diamond(111) with one H on each top C atom, etch step (*C)3CH + HCl(g) → (*C)2CHCl + *CH (HCl breaking the C-C back bond), cell area 0.88 nm² by HSE06-D3(BJ)//r2SCAN+rVV10 with a ωB97M-V cluster correction (remark: not checked against measurements) => adsorption energy of the pre-reaction complex (negative if exothermic) -0.14 eV
hydroxylated β-Ga2O3(010), with 5.8 terminal OH and 5.8 bridging OH per nm², reaction O-SnI3* + H2O → O-SnI2(OH)* + HI (co-reactant's ligand exchange; following O-H* + SnI4 → O-SnI3* + HI; the grafted Sn is bonded to one O and two OH of the surface), 1.37 nm² cell by RPBE//r2SCAN+rVV10 (remark: not checked against measurements) => precursor-state adsorption energy before reaction (negative = bound) -0.25 eV, energy of reaction between isolated reactants and isolated products 0.56 eV, ΔE_rxn from the separated reactants to the separated products, at the most favourable site found 0.33 eV
otherwise Cl-terminated Si(001)-(2×1), reaction C2H2(g) → C2H2* (addition to dangling bonds; one C atom bonds to each site) at the two atoms of one dimer (bare Si and bare Si), cell area 2.36 nm² by HSE06-D3(BJ)//r2SCAN+rVV10 (remark: not checked against measurements) => energy of adsorption of the unreacted species (exothermic taken as negative) -0.84 eV, energy of reaction from isolated reactants to product -3.37 eV
α-cristobalite SiO2(101) with 4.9 single silanols per nm², reaction O-H* + SiH2(NMe2)2 → O-SiH2(NMe2)* + HNMe2 (first ligand exchange), 1.63 nm² cell by RPBE//r2SCAN+rVV10 (remark: not checked against measurements) => energy of adsorption of the unreacted species (exothermic taken as negative) 0.06 eV, energy of the separated products relative to the separated reactants for the best site identified -0.62 eV
α-AlF3(01-12) at its fivefold site, ligand transfer F* + SiCl4 → Cl* + SiFCl3, which hands Cl to a top Al atom (originally bonded to 5 F; already with 1 Cl in place of as many F), 1.92 nm² cell by r2SCAN+rVV10 (remark: not checked against measurements) => adsorption energy of the unreacted molecule (negative = exothermic) -0.70 eV
wurtzite ZnO(10-10) surface, hydroxylated to 3.0 terminal OH nm⁻² and 3.0 bridging OH nm⁻², with 3.0 H2O nm⁻², reaction O-H* + GaMe3 → O-GaMe2* + CH4 (first ligand exchange), 1.34 nm² supercell by ωB97M-V//r2SCAN+rVV10 (remark: not checked against measurements) => precursor-state adsorption energy before reaction (negative = bound) -1.01 eV, energy of reaction between isolated reactants and isolated products -2.10 eV, reaction energy ΔE, separated reactants → adsorbed products (before desorption) -2.34 eV, product desorption energy 0.24 eV
Al (111) surface, no adsorbates, etch step CH3Cl(g) → CH3 (on 1 Al) + Cl (on 1 Al) (CH3Cl breaking its C-Cl bond), 1.10 nm² supercell by r2SCAN+rVV10 (remark: not checked against measurements) => adsorption energy of the unreacted molecule (negative = exothermic) -0.26 eV, E(product) − E(separated reactants) -1.74 eV
(2×1)-reconstructed Si0.5Ge0.5(100) surface with each dimer atom capped by a single hydrogen atom, reaction Si-H* + SiCl4 → Si-SiCl3* + HCl (ligand exchange on a hydrogen-ended surface), 1.22 nm² supercell by RPBE//r2SCAN+rVV10 (remark: not checked against measurements; one random arrangement of the alloy) => precursor-state adsorption energy before reaction (negative = bound) 0.26 eV, energy of reaction between isolated reactants and isolated products 0.80 eV, reaction energy ΔE, separated reactants → adsorbed products (before desorption) 0.84 eV, product desorption energy -0.04 eV
bare rutile-phase SnO2(110) slab, ligand transfer O* + NbF5 → O-NbF4* + F*, which hands F to a top Sn atom (originally bonded to 5 O), 1.29 nm² supercell by ωB97M-V//r2SCAN+rVV10 (remark: not checked against measurements; sensitive to the slab's thickness) => adsorption energy of the unreacted molecule (negative = exothermic) -2.63 eV
β-Si3N4(0001) with mixed NH2 (6.0 per nm²) and NH (6.0 per nm²) termination, reaction N-H* + Cu(acac)2 → N-Cu(acac)* + Hacac (first ligand exchange), 1.50 nm² supercell by r2SCAN+rVV10 (remark: not checked against measurements) => precursor-state adsorption energy before reaction (negative = bound) -1.08 eV, energy of reaction between isolated reactants and isolated products 0.53 eV, ΔE_rxn from the separated reactants to the separated products, at the most favourable site found 0.07 eV, reaction energy ΔE, separated reactants → adsorbed products (before desorption) -0.14 eV, product desorption energy 0.67 eV
amorphous Al2O3 with 7.2 F per nm², ligand transfer F* + AlCl3 → Cl* + AlFCl2, which hands Cl to a top Al atom (originally bonded to 2 O and 2 F), 1.11 nm² cell by r2SCAN+rVV10 (remark: not checked against measurements; one patch of a glass that a learned potential made; the surface is metastable, as it has a lower form) => adsorption energy of the unreacted molecule (negative = exothermic) -2.01 eV, E_rxn, isolated reactants to isolated products 0.00 eV, reaction energy before product desorption, relative to the separated reactants -1.83 eV, E_des of the gaseous product 1.83 eV
clean InP(110), reaction Mg(C5H5)2(g) → MgC5H5* + C5H5* (dissociative adsorption; MgC5H5 goes to the In atom and C5H5 to the P atom) at two top atoms that face each other across a trough (bare In and bare P), 1.47 nm² cell by RPBE//r2SCAN+rVV10 (remark: not checked against measurements) => precursor-state adsorption energy before reaction (negative = bound) 0.22 eV, energy of the product relative to the separated reactants 1.66 eV
uncovered Nb(110) surface, reaction ZnEt2 → ZnEt* + Et* (dissociative adsorption), 1.23 nm² supercell by rev-vdW-DF2//r2SCAN+rVV10 (remark: not checked against measurements) => precursor-state adsorption energy before reaction (negative = bound) -1.49 eV, energy of the product relative to the separated reactants -2.47 eV, E_rxn at the most stable site found (product vs. separated reactants) -2.52 eV
dimerized Ge(100)-(2×1) with one terminal Ge-H bond per dimer atom, etch step (*Ge)2(*GeH)Ge(OH) + H2O(g) → (*Ge)(*GeH)Ge(OH)2 + *GeH (H2O breaking the Ge-Ge back bond), cell area 1.28 nm² by r2SCAN+rVV10 (remark: not checked against measurements) => adsorption energy of the pre-reaction complex (negative if exothermic) -0.50 eV, E(product) − E(separated reactants) 0.40 eV
clean AlN(0001)-2×2 with Al adatoms, reaction AlCl3(g) → AlCl2* + Cl* (dissociative adsorption; AlCl2 goes to the Al adatom and Cl to the Al rest atom) at an adatom and the nearest rest atom (bare Al and bare Al), 1.00 nm² cell by rev-vdW-DF2//r2SCAN+rVV10 (remark: not checked against measurements) => precursor-state adsorption energy before reaction (negative = bound) -3.09 eV
H-precovered 4H-SiC(0001) surface with bilayer steps, bare only where the reaction needs open sites, reaction SiF4(g) → SiF3* + F* (dissociative adsorption; SiF3 goes to the C atom and F to the Si atom) at an atom of a step's edge and the lower terrace's nearest (bare C and bare Si), 2.62 nm² supercell by rev-vdW-DF2//r2SCAN+rVV10 (remark: not checked against measurements) => precursor-state adsorption energy before reaction (negative = bound) -0.21 eV, energy of the product relative to the separated reactants -3.14 eV